Calculated properties

the reaction MoOCl4(g) + 4/3 (CH3)2NNH2(g) → Mo(s) + 4/3 CH3NCH2(g) + 2/3 N2(g) + 1/2 O2(g) + 4 HCl(g) was studied in ωB97M(2) with measured sublimation enthalpies (remark: the same calculation in ωB97M-V missed its lab check), where its ΔrH(298 K) equals 2.15 eV. Within ωB97M(2) with measured sublimation enthalpies, the reaction Ru(acac)2(CO)2(g) + 3 AlH3(N(CH3)3)(g) → Ru(s) + 3 AlH2(acac)(g) + 3/2 N(CH3)3(g) + 3/2 HCN(g) + 4 H2(g) (acac: acetylacetonate) (remark: the same calculation in ωB97M-V missed its lab check) is found to have a ΔrH(298 K) of -1.09 eV. Within ωB97M-V with measured sublimation enthalpies, the reaction Ir(EtCp)(cod)(g) + 81/4 O2(g) → Ir(s) + 15 CO2(g) + 21/2 H2O(g) (cod: 1,5-cyclooctadiene) (remark: this method missed its lab check) is found to have a ΔrH(298 K) of -87.02 eV. Within ωB97M(2) with measured sublimation enthalpies and rev-vdW-DF2's formation energy of the solid, the reaction 2 Ru(C6H6)(chd)(g) + 3 SiH3N(CH3)2(g) → Ru2Si3(s) + 2 C6H6(g) + 3 CH3NCH2(g) + 6 C2H2(g) + 8 H2(g) (chd: 1,3-cyclohexadiene) (remark: the same calculation in ωB97M-V missed its lab check) is found to have a ΔrH(298 K) of 12.59 eV. the reaction Rh(acac)(CO)2(g) + 49/4 O3(g) → Rh(s) + 7 CO2(g) + 5/4 H2(g) + 49/4 O2(g) + 9/4 H2O(g) (acac: acetylacetonate) was studied in ωB97M(2) with measured sublimation enthalpies (remark: the same calculation in ωB97M-V missed its lab check), where its ΔrH(298 K) equals -49.53 eV. the reaction of gaseous NbBr5 with 13/4 SiH3N(CH3)2(g) to give solid NbSi2, 5/4 SiBr4(g), 13/4 CH3NCH2(g) and 13/2 H2(g) was studied in CCSD(T) with measured sublimation enthalpies and rev-vdW-DF2's formation energy of the solid, where its ΔrH(298 K) equals 1.23 eV. the reaction MoH2Cp2(g) + 2 SiH4(g) → MoSi2(s) + 5 C2H2(g) + 5 H2(g) was studied in CCSD(T) with measured sublimation enthalpies and rev-vdW-DF2's formation energy of the solid, where its ΔrH(298 K) equals 7.06 eV. the reaction 2 Ni(PF3)4(g) + 1/2 Si2Cl6(g) + 3/2 H2(g) → Ni2Si(s) + 8 PF3(g) + 3 HCl(g) was studied in ωB97M(2) with measured sublimation enthalpies and rev-vdW-DF2's formation energy of the solid (remark: the same calculation in ωB97M-V missed its lab check), where its ΔrH(298 K) equals 7.95 eV.